Simulation summary

* ordered In0.25Ga0.75Se (No. 156), -1.5% biaxial strain in the (0001) plane: PBE+D3(BJ) (remark: without LO-TO splitting) highest optical phonon frequency at Γ 303 1/cm
* lead(II) oxide, 2D sheet, -0.5% biaxial strain in its plane: MACE-MPA-0 (machine-learned potential) (remark: without LO-TO splitting) highest optical phonon frequency at Γ 419 1/cm
* D022 TiAl3 (I4/mmm): r2SCAN (remark: without LO-TO splitting) highest optical phonon frequency at Γ 362 1/cm
* TiS2 (P63/mmc), -1.5% uniaxial strain along [0001]: GFN1-xTB (tight binding) (remark: doubtful: it relaxed to a cell whose proportions differ from the given one's by over 8%; without LO-TO splitting) highest optical phonon frequency at Γ 368 1/cm
* GaSc2AlN4 (P2/m): PBE (remark: without LO-TO splitting) highest optical phonon frequency at Γ 652 1/cm
* ordered In0.5Al0.5N (No. 156): PET-MAD-S 1.6 (machine-learned potential) (remark: without LO-TO splitting) highest optical phonon frequency at Γ 783 1/cm
* InIr (No. 221), +1% biaxial strain in the (001) plane: PBE (remark: without LO-TO splitting) highest optical phonon frequency at Γ 154 1/cm
* ordered Ba0.5Sr0.5NbO3 (No. 123): SevenNet-l3i5 (machine-learned potential) (remark: without LO-TO splitting) highest optical phonon frequency at Γ 554 1/cm
* CuF4Ni (No. 65): PET-OMat-S (machine-learned potential) (remark: without LO-TO splitting) highest optical phonon frequency at Γ 482 1/cm
* niobium diselenide, 2D sheet: GFN1-xTB (tight binding) (remark: without LO-TO splitting) highest optical phonon frequency at Γ 265 1/cm
* FeMnNi6 (No. 123): MEAM (force field) (remark: without LO-TO splitting) highest optical phonon frequency at Γ 306 1/cm
* NiRu (No. 123), +3% shear strain between [001] and [100]: PBEsol (remark: without LO-TO splitting) highest optical phonon frequency at Γ 251 1/cm
* ordered Sc0.5In0.5N (No. 187): PET-OMat-S (machine-learned potential) (remark: without LO-TO splitting) highest optical phonon frequency at Γ 529 1/cm
* ordered Zr0.5Ti0.5N (No. 187), +1.5% biaxial strain in the (0001) plane: PBEsol (remark: without LO-TO splitting) highest optical phonon frequency at Γ 672 1/cm
* ordered Sn0.25Si0.75O2 (No. 71): rigid-ion Morse (force field) (remark: without LO-TO splitting) highest optical phonon frequency at Γ 1051 1/cm
* GeHfCSn (P3m1): PET-OMAD-S (machine-learned potential) (remark: without LO-TO splitting) highest optical phonon frequency at Γ 655 1/cm